Computed values

r2SCAN+rVV10 predicts that a surface O atom (bonded to H and Si, and to Hf of the adsorbate; level with the adsorbate-free surface's top heavy atom) beside the adsorbed product of the step O-Hf(NEtMe)3* + AcOH → O-Hf(NEtMe)2(OAc)* + HNEtMe (earlier: Hf(NEtMe)4 binds at O-H and loses NEtMe as HNEtMe) on α-cristobalite SiO2(101) with 4.9 Q³ silanols/nm² (adsorption density 0.61 nm⁻²) (remark: the product may have lower forms) has an O–H bond length of 0.97 angstrom, an O–Si bond length of 1.65 angstrom and an O–Hf(ads) bond length of 2.54 angstrom.